When La3NiMnO8 in Cmcm is calculated with r²SCAN, the largest local magnetic moment (spin contribution) is 1.750 μB.
When PbSiBi2 in P3m1 is calculated with PBE, the cell volume per atom is 30 Å³ per atom.
We ran LDA on Cu6ZnGe in P-6m2 (+1% uniaxial strain along [0001]) and found that its DOS within ~0.2 eV of EF is 0.296 states/eV per atom.
We ran MACE-MPA-0 (machine-learned potential) on MoRu in P-6m2 (-2.4% biaxial strain in the (0001) plane) and found that its cell volume per atom is 15 Å³ per atom.
When zinc blende indium(III) arsenide (-3% biaxial strain in the (001) plane, other dimensions held) is calculated with PBE+D3(BJ), the total energy per atom referenced to zero strain is 20.47 meV per atom and the mean in-plane normal stress in the tension-positive convention is -4.098 GPa.
When a nanosheet of indium monobromide is calculated with HSE06@PBE, the electron affinity χ is 2.5 eV.
When TiTaAl2 in P3m1 is calculated with PET-MAD-S 1.6 (machine-learned potential), the C11 is 112.4 GPa, the C12 is 199.3 GPa, the C13 is 63.13 GPa, the C33 is 268.4 GPa and the C44 is 21.24 GPa.
We ran PBEsol on HfVN2 in P-6m2 (+2.4% biaxial strain in the (0001) plane, other dimensions held) and found that its calculated bandgap energy is 0.0 eV.
When AlNbAs2Cl2 in P2/m (at 4 GPa) is calculated with r2SCAN+D3(BJ), the cell volume per atom is 19 Å³ per atom.
When ZnSnO2 in P21/m is calculated with HSE06@PBE, the calculated smallest valence-to-conduction band gap at the same k-point is 2.544 eV.
When Cd3SSeTe in P3m1 is calculated with PBE (remark: doubtful: the k-mesh, or the interpolation on it, may be too coarse), the polycrystalline shear modulus in the Voigt-Reuss-Hill approximation is 11.72 GPa, the E_VRH is 32.21 GPa, the C11 is 60.74 GPa, the C12 is 38.04 GPa, the Voigt-Reuss-Hill Poisson ratio ν_VRH is 0.374 and the speed of sound (longitudinal, polycrystalline) is 3.339 km s⁻¹.
When Janus SnSSe in P3m1 is calculated with PBE+D3(BJ), the cell volume per atom is 24 Å³ per atom.
We ran PBEsol on Hf3NbN4 in C2/m (+2.4% biaxial strain in the (010) plane) and found that its DOS within ~0.2 eV of EF is 0.323 states/eV per atom and its mean in-plane normal stress in the tension-positive convention is 12.46 GPa.
When beta-tin(II) selenide (-3% uniaxial strain along [100]) is calculated with rev-vdW-DF2, the distance from Se to its farthest first-shell neighbor is 3.008 angstrom and the mean lateral strain ε_lat is 0.948 %.
When V2MnSi in Fm-3m is calculated with PBEsol, the cell volume per atom is 12 Å³ per atom.
We ran PBEsol on PtCoNi2Si4 in Pm (+0.8% uniaxial strain along [010]) and found that its cell volume per atom is 13 Å³ per atom.
We ran PBE on Nb2WCN2 in P3m1 (+0.8% uniaxial strain along [0001]) and found that its mean lateral strain ε_lat is -0.142 %.
When GaNbSe4 in P2/m is calculated with PBEsol (remark: doubtful: it includes the strain energy of another functional's geometry), the E_form is -0.5 eV/atom.
We ran PBE on Ru2HgSi in P4/mmm (+1.2% uniaxial strain along [110]) and found that its DOS within ~0.2 eV of EF is 1.071 states/eV per atom and its Fermi velocity averaged over the Fermi surface is 3.131 10⁵ m/s.
We ran PBEsol on Mg6S5Se in P3m1 and found that its volumetric mass density is 2.308 g/cm^3, its average nearest-neighbor distance is 2.457 angstrom, its unit-cell parameter a is 4.056 angstrom, its lattice constant c is 19.44 angstrom and its mean distance d_avg of the 4 nearest atoms from the Mg site is 2.467 angstrom.
When In2Ga3AlN6 in Cm (+3% biaxial strain in the (001) plane, other dimensions held) is calculated with PBEsol, the reciprocal of the direction-averaged inverse hole effective mass is 0.290 m_0, the total energy per atom referenced to zero strain is 24.78 meV per atom and the mean in-plane normal stress in the tension-positive convention is 10.11 GPa.
When CSi5 in P-6m2 (-0.5% biaxial strain in the (0001) plane) is calculated with PBEsol, the DOS within ~0.4 eV of EF is 0.159 states/eV per atom, the total energy per atom referenced to zero strain is 0.537 meV per atom and the mean in-plane normal stress in the tension-positive convention is -1.029 GPa.
When CuSnO2 in P4mm is calculated with LDA, the DOS within ~0.2 eV of EF is 0.410 states/eV per atom and the Fermi velocity averaged over the Fermi surface is 3.411 10⁵ m/s.
We ran PBE on Sc5InN6 in Cmmm (+0.75% biaxial strain in the (100) plane) and found that its unit-cell parameter a is 4.530 angstrom, its lattice parameter b is 13.78 angstrom, its lattice constant c is 4.585 angstrom, its volumetric mass density is 4.918 g/cm^3, its average nearest-neighbor distance is 2.245 angstrom and its distance from indium to the closest atom in its first coordination shell is 2.265 angstrom.